Computed values

At the r²SCAN level, Sr2Au4Ge3Sb in P-4m2 shows a N(EF) of 0.36 per eV per atom.

According to r²SCAN, Sc4AuC2P in P-6m2, #187 has a Sc 3d projected DOS at the Fermi level (states/eV per Sc atom) of 0.20, an Au 5d projected DOS at the Fermi level (states/eV per Au atom) of 0.025, a C 2p projected DOS at the Fermi level (states/eV per C atom) of 0.055 and a P 3p projected DOS at the Fermi level (states/eV per P atom) of 0.34.

According to r²SCAN, NiPd6Ga2 in Fmmm, #69 has a log-log slope of magnetic moment versus volume of 1.65 and an inverse volume compressibility of 169 GPa.

At the r²SCAN+rVV10 shifted to the HSE06 gap level, C10H16N10S2Zn in C2/c, #15 shows a n (E ∥ b, λ = 589 nm) of 1.58, an a-axis refractive index at 589 nm of 1.64 and an index of refraction at 589 nm for light polarized perpendicular to the ab-plane of 1.89.

According to r²SCAN, BaLa14Y in Amm2 has a N(EF) of 1.01 per eV per atom.

According to r²SCAN, MoNi9Al2 in P4/mmm, #123 has a bulk modulus of 219 GPa.

At the r²SCAN level, HoNiAl in P-62m, #189 shows a mean Bader atomic volume of holmium of 16.2 Å^3, a mean Bader atomic volume of nickel of 22.6 Å^3 and a mean Bader atomic volume of aluminum of 14.1 Å^3.

According to r²SCAN, La4GaSn3 in Pmm2, #25 has a shortest Ga–Sn bond length of 2.84 Å, a nearest-neighbour Sn–Sn distance of 2.99 Å, a shortest La–Ga bond length of 3.28 Å and a shortest La–Sn bond length of 3.32 Å.

At the r²SCAN level, Sr4InO5 in I4 shows a spectral reflectance R(λ) at 450 nm of 16 %, a spectral reflectance R(λ) at 550 nm of 13 %, a spectral reflectance R(λ) at 633 nm of 10 % and a spectral reflectance R(λ) at 650 nm of 10 %.

At the r²SCAN+U level, BaNiCo2F8 in P-1, #2 shows a single-crystal elastic constant C44 of 24.9 GPa, a single-crystal elastic constant C55 of 29.2 GPa, a single-crystal elastic constant C66 of 44.9 GPa, a single-crystal elastic constant C14 of 6.8 GPa, a single-crystal elastic constant C15 of -13.1 GPa and a single-crystal elastic constant C16 of 10.0 GPa.

At the r²SCAN level, La6RuRhIr2 in R3, #146 shows a V/N of 29.5 Å^3/atom.

According to r²SCAN, Ba2La3NpN6 in C2/m, #12 has a N(EF) of 0.39 per eV per atom.

According to HSE06, CoUSe3 in Pnma, #62 has a calculated bandgap energy of 0.14 eV.

According to r²SCAN+U, NiScO(BO3) in Pmc2_1, #26 has a ΔEf of -2.73 eV/atom.

At the r²SCAN level, LiCmO2 in P2_1/c, #14 shows a Li-site Vzz of 0.126 ×10²¹ V/m², a ηQ(Li) of 0.87, an unsigned quadrupole coupling constant (QCC) of Li of 0.122 MHz and a highest Li NQR frequency of 0.068 MHz.

At the r²SCAN level, Mg6Cu6Zn in P6/mmm, #191 shows a nearest-neighbour Cu–Cu distance of 2.56 Å, a shortest Mg–Cu bond length of 2.66 Å and a shortest Mg–Zn bond length of 2.94 Å.

At the r²SCAN+U level, Ba4Y2Cu5FeO14 in Cmmm, #65 shows a maximum spin moment within an atomic sphere of 2.67 μ_B.

At the r²SCAN level, PtSiBi in C2/m, #12 shows an electronic density of states N(EF) with SO coupling of 0.31 per eV per atom.

At the r²SCAN+rVV10 level, Ag2CdSiTe3S in Cm, #8 shows a S-site Vzz of 10.1 ×10²¹ V/m², a ηQ(S) of 0.28, an unsigned quadrupole coupling constant (QCC) of S of 16.9 MHz and a highest S NQR frequency of 8.57 MHz.

According to r²SCAN, Nb2Ni2Au in P4/mbm, #127 has an absorptive part ε2 of the interband dielectric function averaged from 800 to 2500 nm of 35.

According to r²SCAN, BaGeTeO6 in P-6c2, #188 has a B/G of 2.22, a longitudinal sound velocity of 5.57 km/s, a transverse speed of sound of 2.95 km/s, a Debye sound velocity vD of 3.30 km/s, a TD of 401 K and a theoretical minimum κL of 1.1 W/m-K.

According to r²SCAN, Ba3Mg3Ag8 in Immm has a mean Bader atomic volume of barium of 27.5 Å^3, a mean Bader atomic volume of magnesium of 11.9 Å^3 and a mean Bader atomic volume of silver of 29.6 Å^3.

According to r²SCAN+rVV10, BiSb3Te3S3 in Cm has a Te 5s orbital occupancy per atom of 1.9, an occupied Te 5s band centre relative to the VBM of -11.17 eV, a Te 5p orbital occupancy per atom of 4.2, an occupied Te 5p band centre relative to the VBM of -2.68 eV, a S 3p orbital occupancy per atom of 4.6 and an occupied S 3p band centre relative to the VBM of -3.28 eV.

At the r²SCAN level, LaPdGe2 in Cmcm shows a N(EF) of 0.33 per eV per atom.